Task: estimate the r2SCAN result for a (001) slab of monoclinic Fe2Pd5 (#15) (7.0 Å film).
Answer: E_vac − EF 4.60 eV

Task: estimate the HSE03 result for a (10-10) slab of trigonal Zr8NO2 (#164) (5.8 Å film).
Answer: E_vac − EF 3.12 eV

Q: What does HSE12s give for a (10-10) slab of hexagonal Au5Al (#189) (8.6 Å film) (remark: doubtful: the k-mesh, or the interpolation on it, may be too coarse)?
A: The E_vac − EF is 4.89 eV.

Q: What does r²SCAN+SOC give for a (010) slab of monoclinic Zr2Ta3Ge4 (#14) (13.9 Å film)?
A: The E_vac − EF is 3.63 eV.

Q: What does vdW-DF2 give for the (10-10) surface of ScZrIn (P63/mmc) (17.3 Å film)?
A: The E_vac − EF is 3.88 eV.

Task: estimate the r2SCAN result for a film, in (100) orientation, of Ta6Ru5Rh (about 12 Å thick ({110} on the underlying tetragonal axes), with Mn for the outermost Ru) (remark: doubtful).
Answer: E_vac − EF 4.45 eV

Q: What does mBEEF give for a 2D sheet of trigonal NbSn2S6 (#162) (2 layers) (remark: doubtful: the cells may differ in a second way, such as a distortion that only some of them made, so their differences needn't come from the stated change)?
A: The E_vac − EF is 6.20 eV.

Q: What does optB88-vdW give for a (110) slab of tetragonal Mn2Au3Al (#99) (9.5 Å film)?
A: The E_vac − EF is 4.70 eV.

Q: What does r2SCAN give for the (110) surface of MnCu3Al4 (P4/mmm) (4.1 Å film)?
A: The E_vac − EF is 4.37 eV.

Task: estimate the vdW-DF2 result for a (110) slab of monoclinic W2Co3Pt4 (#12) (10.3 Å film).
Answer: E_vac − EF 4.96 eV

Q: What does HSE06 give for a (101) slab of tetragonal Ag4Cu (#123) (8.4 Å film) (remark: doubtful)?
A: The E_vac − EF is 4.15 eV.

Q: What does MS1 give for a (11-20) film of BaGeAs (about 9 Å thick, with P for the outermost As)?
A: The E_vac − EF is 3.01 eV.

Q: What does PBEsol give for a (001) slab of MnP-type RhSb (9.5 Å film)?
A: The E_vac − EF is 4.69 eV.

Task: estimate the PBEsol result for the (100) surface of La2Y2Ge2O (I4/mmm) (4.5 Å film).
Answer: E_vac − EF 2.90 eV

Q: What does LDA give for a film, in (110) orientation, of Ir2CoZn (about 8 Å thick, with Ru for the outermost Co) (remark: doubtful)?
A: The E_vac − EF is 5.21 eV.

Q: What does PBEsol give for a film, in (110) orientation, of VIrCuGa (about 10 Å thick, with Au for the outermost Cu)?
A: The E_vac − EF is 5.11 eV.